When a (100)-oriented surface of Hf2Nb2CN2 [Imm2] (d_slab = 4.4 Å) is calculated with HSE03, the density of states within about 0.2 eV of the Fermi energy is 0.303 states/eV per atom.
We ran r2SCAN on NbFe4B2 [Cmmm] and found that its density of states within about 0.2 eV of the Fermi energy is 0.806 states/eV per atom.
We ran HSEsol on a (110)-oriented surface of Mn2Fe3Pt2Ni3 [P4mm] (d_slab = 5.5 Å) (remark: not the ground state; doubtful) and found that its density of states within about 0.2 eV of the Fermi energy is 0.289 states/eV per atom and its degree of spin polarisation around EF is -15.84 %.
When a (100)-oriented surface of Ru5Rh [C2/m] (d_slab = 4.7 Å) is calculated with r2SCAN, the density of states within about 0.2 eV of the Fermi energy is 1.097 states/eV per atom.
When a (001) film of Y5InTe4 (about 9 Å thick (on the ordered crystal's own axes), with Tl for the outermost In) is calculated with PBEsol, the density of states within about 0.2 eV of the Fermi energy is 0.433 states/eV per atom.
When a (11-20)-oriented surface of PtPd [P-6m2] (d_slab = 6.8 Å) is calculated with PBEsol (remark: doubtful), the density of states within about 0.2 eV of the Fermi energy is 1.923 states/eV per atom.
We ran LDA on a (010)-oriented surface of Sr2Ir2CuSi3 [Amm2] (d_slab = 10.5 Å) and found that its density of states within about 0.2 eV of the Fermi energy is 0.570 states/eV per atom.
When a (100) thin film of TiNi2Al5 (~8 Å thick, indexed on the ordered crystal's axes) is calculated with OFR2, the density of states within about 0.2 eV of the Fermi energy is 0.534 states/eV per atom.
We ran rVV10 on a 2D form of Hf2TaSe6 [C2/m] (thickness 1 layer) and found that its density of states within about 0.2 eV of the Fermi energy is 0.340 states/eV per atom.
When the (100) surface of ZrTaC2 [P4/nmm] (8.0 Å film) is calculated with vdW-DF-cx, the density of states within about 0.2 eV of the Fermi energy is 0.322 states/eV per atom.
When a (100)-oriented surface of IrCu [C2/m] (d_slab = 10.7 Å) is calculated with r2SCAN, the density of states within about 0.2 eV of the Fermi energy is 1.193 states/eV per atom.
When a (10-10) thin film of ScAuSn (thickness ≈ 8 Å, indices referred to the ordered cell, Pd substituted for the outermost Au) is calculated with HSE06, the density of states within about 0.2 eV of the Fermi energy is 0.548 states/eV per atom.
When a (10-11)-oriented surface of Ir3Zn2 [R-3m] (d_slab = 7.1 Å) is calculated with SOGGA, the density of states within about 0.2 eV of the Fermi energy is 0.939 states/eV per atom.
We ran HSE06 on In4PSb3 [R3m] and found that its density of states within about 0.2 eV of the Fermi energy is 0.027 states/eV per atom.
We ran optB86b-vdW on the (101) surface of Rh5Zn4Si [P4/mmm] (11.6 Å film) and found that its density of states within about 0.2 eV of the Fermi energy is 0.572 states/eV per atom.
When a (101)-oriented surface of AgAl4 [I4/mmm] (d_slab = 11.4 Å) is calculated with PBEsol (remark: doubtful), the density of states within about 0.2 eV of the Fermi energy is 0.440 states/eV per atom.
When the (100) surface of CaPdGa2Ge [I4mm] (6.2 Å film) is calculated with PBEsol+SOC, the density of states within about 0.2 eV of the Fermi energy is 0.526 states/eV per atom.
When ZrIrGa2 [Cmcm] is calculated with HSE12s, the density of states within about 0.2 eV of the Fermi energy is 0.319 states/eV per atom.
We ran HSE03+SOC on a (110)-oriented surface of TaPt2 [I4/mmm] (d_slab = 9.5 Å) and found that its density of states within about 0.2 eV of the Fermi energy is 0.477 states/eV per atom.
We ran r2SCAN on Ti5Ru4Ga [P4/mmm] (remark: doubtful) and found that its density of states within about 0.2 eV of the Fermi energy is 0.457 states/eV per atom.
We ran PBEsol on a (110) thin film of GdHg (roughly 13 Å in thickness, outermost Gd sites occupied by La) and found that its density of states within about 0.2 eV of the Fermi energy is 1.143 states/eV per atom, its degree of spin polarisation around EF is 6.00 % and its largest on-site spin moment is 7.205 μB.
We ran vdW-DF2 on the (100) surface of Pt2PdB [Cmcm] (8.4 Å film) and found that its density of states within about 0.2 eV of the Fermi energy is 0.543 states/eV per atom.
We ran MS1 on La2Ni2Zn [Immm] and found that its density of states within about 0.2 eV of the Fermi energy is 0.742 states/eV per atom.
We ran HSE06 on a (001)-oriented surface of Ba3CaMg [Cmcm] (d_slab = 9.3 Å) and found that its density of states within about 0.2 eV of the Fermi energy is 1.194 states/eV per atom.